When the band of the rock of CH3 bonded to N (the 2nd highest in wavenumber of 3 such; one mode per cell) at the reacting site before the step NMe2* + H* → HNMe2 (earlier: HNMe2 dissociates at a bond to H) on uncovered (111) face of iridium (1.0 nm² cell) is calculated with rev-vdW-DF2 (remark: such values missed their lab check in r2SCAN+rVV10), the harmonic wavenumber is 1095 cm-1. When oxygen vacancy (V_O) in amorphous indium tin oxide with In:Sn = 1:1 (mean over sites, Fermi level at the conduction band minimum, against ½O2) is calculated with r2SCAN (remark: a learned potential made the glass; not checked against measurements), the formation energy (charge +2) is 2.12 eV. When C_i near the SiO$_{2}$/4H-SiC(1$\bar{1}$00) interface (1.0 Å into the amorphous SiO2 from interface 2, bonded to 1 C + 1 O at charge +2, bonded to 1 C + 1 O + 1 Si at charge -2) is calculated with TASK (remark: one site in one model; a metastable level in HSE06; the same calculation in HSE06 missed its lab check), the transition level above valence band of 4H-SiC (+2/+1) is 0.18 eV. When calcium substituting for gallium adjacent to tin substituting for gallium (CaGa–SnGa) in beta-Ga$_{2}$O$_{3}$ (C2/m) (charge +1, spin 1/2, on the Ga site with 6 O at a mean 2.00 Å and the Ga site with 6 O at a mean 2.00 Å, about C1 symmetry, nucleus: O with 3 Ga at 1.86 to 1.95 Å, 2.76 Å from the atom with the most spin) is calculated with HSE06, the isotropic ¹⁷O hyperfine coupling a is -8.38 MHz, the axial ¹⁷O hyperfine coupling b (A∥ = a + 2b) is -7.62 MHz, the quadrupole coupling eQVzz/h of ¹⁷O is 6.67 MHz, the field-gradient asymmetry η is 0.17, the net spin on the atom (in its Voronoi cell) is 0.041 electrons and the net s spin on the atom (in its PAW sphere) is 0.001 electrons. We ran PBEsol on rescaled r2SCAN geometries on cleavage fracture on (211) planes in SrF$_{2}$ (Fm$\bar{3}$m) (fluorite-type structure, cut between atomic planes 1.18 Å apart, with Sr and F outermost on both sides) (remark: not checked against measurements; the clean faces are a reconstruction, which may need heat to form) and found that its relaxed work of separation (both faces together, in the 1×1 cell) is 1.176 J/m². When Si-C oxidation in Si(OH)$_{2}$F-CH$_{3}$ (carbon-doped oxide low-k cluster model) by H$_{2}$O$_{2}$ with F⁻, aqueous (3 further explicit waters, etchant at 1 mol/L, its parts already together, multistep oxidation) is calculated with ωB97M-V/C-PCM//B3LYP-D4 (remark: this method missed its lab check; probably too high, as this functional overestimates saddles with a long O-O bond), the Gibbs energy of the second transition state relative to the separated reactants (C-O forms, Si-C breaks, O-O breaks and H transfer, 25 °C) is 141.0 kJ/mol. We ran rev-vdW-DF2//r2SCAN+rVV10 on the reaction N-H* + Ta(NtBu)(NMe2)3 → N-Ta(NtBu)(NMe2)2* + HNMe2 (first ligand exchange) on (0001) surface of β-Si$_{3}$N$_{4}$ covered with NH$_{2}$ (6.0 nm⁻²) and NH (6.0 nm⁻²) (1.50 nm² cell) (remark: r2SCAN+rVV10 missed its lab check on barriers) and found that its activation barrier (from the adsorbed state) is 0.79 eV, its transition-state energy (relative to the separated reactants) is 0.01 eV, its reverse barrier (from the adsorbed products) is 0.58 eV and its overall barrier (largest rise from any state to a later one, desorption included) is 0.79 eV. We ran LC-ωPBE on V_O defect in the interface region of GeO$_{2}$ on Ge(001) (5.1 Å into the amorphous GeO2 from interface 2, total charge 0, reaction: Ge-Ge + a free H atom → Ge• + H-Ge, or a bridge of H) (remark: one path at one site in one model; not checked against measurements) and found that its reverse barrier is 2.37 eV. When As substituting for Si at the Σ9 (221)[1-10] symmetric tilt grain boundary in diamond-cubic Si (charge 0, one solute atom per 1.33 nm²) is calculated with PBEsol (remark: not checked against measurements; a carrier is delocalized, so it depends on the cell's size), the segregation energy from a substitutional site in bulk Si (negative if bound) (most stable site) is -0.16 eV. When an O atom (bonded to 1 Ga and 2 Zn at 1.82 to 2.10 Å) in In-Ga-Zn oxide (amorphous, 3:2:1 metal atomic ratio) (defect-free, quenched sample 3) is calculated with LAK on r2SCAN geometries (remark: such values missed their lab check; a learned potential made the glass), the quadrupole coupling C_Q of ¹⁷O is 4.15 MHz. We ran ωB97X-D3(BJ) on the transition state of the gas-phase addition MoOCl3 + BCl3 → Mo(BCl2O)Cl4 (doublet path, step 1 of 2) and found that its magnitude of the imaginary frequency is 207 cm-1, its total Hirshfeld charge on the first reactant's atoms is -0.01 e and its net spin population on the first reactant's atoms is 0.99. We ran binary-encounter-Bethe (BEB) theory on G0W0 levels//ωB97X-D3(BJ) on gaseous SnHCl (name: chlorohydridotin) (remark: not checked against measurements) and found that its total electron-impact ionization cross section at 10 eV is 0.153 Å², its total electron-impact ionization cross section at 12 eV is 0.738 Å², its total electron-impact ionization cross section at 15 eV is 2.34 Å², its total electron-impact ionization cross section at 20 eV is 4.62 Å², its total electron-impact ionization cross section at 30 eV is 7.21 Å² and its total electron-impact ionization cross section at 50 eV is 8.64 Å². We ran LAK on r2SCAN geometries on an H atom (neighbours Ga at 1.68 Å (which has 4 O), Ga at 1.93 Å (3 O); nearest O at 2.58 and 2.60 Å) at an O vacancy holding one H (charge 0; as H on metal; the missing O was bonded to 3 Ga; nearest metals Ga at 1.7 Å, Ga at 1.9 Å, Ga at 2.2 Å, Ga at 3.0 Å and Zn at 3.4 Å) in InGaZnO$_{4}$ quenched into the amorphous state at 3 K ps⁻¹ (remark: a learned potential made the glass; this form is never the stable one in HSE06) and found that its net s spin on the atom (in its PAW sphere) is 0.037 electrons. We ran optB88-vdW on rev-vdW-DF2 geometries on an ordered monolayer of the thiol C6H5F9S (R-SH → RS* + H*, R = 1H,1H,2H,2H-perfluorohexyl, H* on a surface anion) on bare monoclinic HfO2(001) (2.53 molecules per nm², 2 per cell) (remark: not checked against measurements; the surface may rebuild to a lower form) and found that its reaction energy per molecule (from the uncoated surface and the gas, negative if favourable) is -2.35 eV. We ran rev-vdW-DF2 on SiH$_{3}$ adsorbed on Ru(10$\bar{1}$5) with an O precoverage of 8.9 nm⁻² (1.35 nm² cell) (remark: this method missed its lab check on clean surfaces; the layer rearranges into a higher form than its reference, and a lower one may exist; an adsorbed state may be short-lived; the search may have missed a lower arrangement of the layer) and found that its change in adsorption energy from the clean surface (positive if weaker) is 0.57 eV. We ran ωB97M-V/SMD//B3LYP-D4 on Si–O bond cleavage in Si(OSiH$_{3}$)(OH)$_{2}$-OH (SiO$_{2}$ cluster model) by HF$_{2}$⁻ and NH$_{4}$⁺ in aqueous solution (3 further explicit waters, etchant at 1 mol/L, its parts already together, associative path) (remark: this method missed its lab check; the vibrations don't confirm a saddle) and found that its electronic energy of the second transition state relative to the separated reactants (H transfer) is -25.2 kJ/mol. We ran RPBE//rev-vdW-DF2 on the SiH$_{2}$Cl$_{2}$* → SiH$_{2}$Cl* + Cl* step on CoSi$_{2}$(111) with Si termination and 3.4 EtCp per nm² preadsorbed (1.49 nm² cell) (remark: the layer has a lower arrangement that the search missed; only an estimate, as no saddle converged; the reactant is unbound in this method, so this means little) and found that its activation barrier from the adsorbed reactant is 2.61 eV. When the saddle point for the gas-phase Si(CH$_{3}$)$_{4}$ + O → Si(CH$_{2}$)(CH$_{3}$)$_{3}$ + OH abstraction reaction (triplet path) is calculated with ωB97X-D3(BJ), the C-H distance (breaking bond) is 1.29 Å, the C-H Mayer bond order (breaking bond) is 0.56, the O-H distance (forming bond) is 1.24 Å and the O-H Mayer bond order (forming bond) is 0.48. When beryllium substituting for boron adjacent to a vacancy on the boron sublattice (BeB–VB) in c-BN (in its lowest form at each charge) is calculated with DD-r2SCAN (remark: the pair may not be bound; not checked against measurements), the lowest principal value of the elastic dipole (positive if it expands the crystal) (charge -1, Fermi level at the valence band top) is 8.0 eV, the middle principal value of the elastic dipole (positive if it expands the crystal) (charge -1, Fermi level at the valence band top) is 11.4 eV and the highest principal value of the elastic dipole (positive if it expands the crystal) (charge -1, Fermi level at the valence band top) is 11.9 eV. We ran RPBE//rev-vdW-DF2 on the elementary step NH$_{3}$* + O* ⟶ NH$_{2}$* + OH* on O-precovered Rh(111) at 11.9 O per nm² (1.01 nm² cell) and found that its activation barrier from the separately adsorbed reactants is 1.89 eV, its reverse activation barrier from the separately adsorbed products is 0.96 eV and its energy of the transition state less that on the clean surface, both relative to the gas is 1.91 eV. We ran DD-RSH-CAM on barium substituting for hafnium (BaHf) in HfZrO$_{4}$ (P2$_{1}$) (an ordered alloy) (remark: this charge state isn't settled) and found that its distance from the Ba atom to its nearest neighbour, O (charge +4) is 2.42 Å, its displacement of the Ba atom from the lattice site (charge +4) is 0.58 Å, its distance from the Ba atom to its nearest neighbour, O (charge +1) is 2.45 Å, its displacement of the Ba atom from the lattice site (charge +1) is 0.40 Å, its distance from the Ba atom to its nearest neighbour, O (charge 0) is 2.45 Å and its displacement of the Ba atom from the lattice site (charge 0) is 0.44 Å. When the transition state of the gas-phase protolysis Sc(Me-amd)Cp2 + HI → Sc(Me-amd)CpI + CpH (singlet path; Me-amd: N,N'-dimethylacetamidinate) is calculated with ωB97X-D3(BJ), the magnitude of the imaginary frequency is 867 cm-1 and the total Hirshfeld charge on the first reactant's atoms is 0.09 e. We ran r2SCAN+rVV10 on lanthanum–scandium co-doped tetragonal ZrO$_{2}$ (P42/nmc), on 3.12% and 3.12% of cation sites respectively, with 1.56% of O sites vacant as compensation (stress-free, one quasi-random Zr30LaScO63 cell) and found that its mean Bader charge of La is 2.15 e, its mean Bader charge of Zr is 2.69 e, its mean Bader charge of Sc is 2.12 e and its mean Bader charge of O is -1.35 e. When the aqueous oxidation of the Si-H bond of Si(GeH3)3-H (a cluster model of SiGe) by H2O2 with NH3 (3 further explicit waters, etchant at 1 mol/L, its parts already together, multistep oxidation) is calculated with LC-ωPBE-D3(BJ)/SMD//B3LYP-D4 (remark: this method missed its lab check), the Gibbs energy barrier at 25 °C (largest rise from the reactants or any minimum reached first) is 145.4 kJ/mol and the log10 of the Eyring rate per bond in s⁻¹ (25 °C, 1 mol/L of preassociated etchant) is -12.7. When the reaction Mo(C$_{6}$H$_{6}$)* → Mo* + C$_{6}$H$_{6}$* on Si-terminated Mo$_{5}$Si$_{3}$(110) is calculated with optB88-vdW//rev-vdW-DF2 (remark: the same calculation in rev-vdW-DF2 missed its lab check; only an estimate, as no saddle converged; the top lies below the separated reactants or products), the activation barrier from the adsorbed reactant is 2.36 eV. We ran r2SCAN with half a core hole on an O atom (neighbours Ga at 1.83 Å (which has 4 O), In at 2.12 Å (5 O), In at 2.26 Å (6 O)) in amorphous indium gallium oxide with an atomic In:Ga ratio of 1:2 (defect-free, quenched sample 5, 1 eV broadening, energy scale calibrated to ZnO's measured peak) (remark: not checked against measurements; a learned potential made the glass) and found that its peak cross-section of the O K-edge absorption (1st of 2 peaks) is 1.25 Mb and its peak cross-section of the O K-edge absorption (2nd of 2 peaks) is 1.06 Mb. We ran r2SCAN+rVV10 on the band of the Si-O stretch of O bonded to Mo and Si (mixed with the symmetric Mo-O stretch of O bonded to Mo; Mo-O stretch of O bonded to Mo and Si; one mode per cell) at the reacting site after the step O-SiMe3* + MoO2Cl2 → O-MoO2Cl* + SiMe3Cl (earlier: SiMe3(NMe2) binds at O-H and loses NMe2 as HNMe2) on α-cristobalite SiO2(101) with 4.9 single silanols per nm² (1.6 nm² cell) (remark: not checked against measurements; the product may have lower forms) and found that its infrared intensity (per cell, field normal to the surface) is 280 km/mol. When the carbon self-interstitial adjacent to the hydrogen interstitial (C$_{i}$–H$_{i}$) in 4H-SiC (P6$_{3}$mc) (net spin 0 μB at charge +1 and 1 μB at charge 0) is calculated with HISS, the mass-weighted displacement ΔQ between the charge states (+1/0) is 0.71 amu^½ Å and the largest displacement of an atom between the charge states (+1/0) is 0.07 Å. When an O atom (bonded to 1 In and 2 Zn; 3.44 Å from the defect) at interstitial H (charge -1; as a hydroxyl; nearest metals Ga at 2.3 Å, Ga at 2.4 Å, In at 2.8 Å, In at 2.8 Å and Zn at 2.9 Å) in In-Ga-Zn oxide (amorphous, 1:1:2 metal atomic ratio) is calculated with r2SCAN (remark: such values missed their lab check; a learned potential made the glass; it may ionize in a larger cell; metals trap two of the electrons, and in HSE06 such forms are almost never as stable as charge +1; includes a lasting rearrangement of the glass), the quadrupole coupling C_Q of ¹⁷O is 4.33 MHz and the field-gradient asymmetry η is 0.34. When the carbon interstitial (C$_{i}$) in Ge$_{4}$SeS$_{3}$ (P$\bar{1}$) (an ordered alloy, with the pure elements as reservoirs) is calculated with rev-vdW-DF2 with HSE06 band edges (remark: a lower state may be missing; not checked against measurements), the formation energy with Fermi level in mid gap is 2.78 eV and the most stable charge with Fermi level in mid gap is -2 e. When the reaction GeH4(g) + NH2* → NH(GeH3)* + H2(g) (exchange with a surface group; the two bonds swap partners) at a surface Al atom on otherwise H-covered AlN(0001) (H on three top atoms in four, a neighbouring Al bears H, 1.00 nm² cell) is calculated with transition-state theory on rev-vdW-DF2//r2SCAN+rVV10 (remark: not checked against measurements; a higher saddle may lie on the way; a lower path may exist; the surface rearranged as it relaxed), the log10 of the rate of crossing the barrier in s⁻¹ (from the gas at 1 Torr, per free site, 1100 °C) is -5.7, the log10 of the rate of crossing the barrier in s⁻¹ (from the gas at 1 Torr, per free site, 1350 °C) is -4.2, the log10 of the rate of crossing the barrier in s⁻¹ (from the gas at 1 Torr, per free site, 1600 °C) is -3.1, the log10 of the rate constant of crossing the barrier in s⁻¹ (from the adsorbed state, 1100 °C) is 0.5, the log10 of the rate constant of crossing the barrier in s⁻¹ (from the adsorbed state, 1350 °C) is 2.3 and the log10 of the rate constant of crossing the barrier in s⁻¹ (from the adsorbed state, 1600 °C) is 3.6. When the reaction F* + H* → HF(g) (recombinative desorption) at facing atoms of two dimer rows (Ge-F and Ge-H) on otherwise H-passivated Ge(001)-2×1 surface (2.56 nm² cell) is calculated with HSE06-D3(BJ)//r2SCAN+rVV10 with a ωB97M-V cluster correction (remark: r2SCAN+rVV10 missed its lab check on barriers; a state with two lone dangling bonds may have a lower, spin-polarized form), the activation barrier is 2.47 eV, the reverse barrier (from the adsorbed products) is 0.62 eV and the overall barrier (largest rise from any state to a later one, desorption included) is 2.47 eV.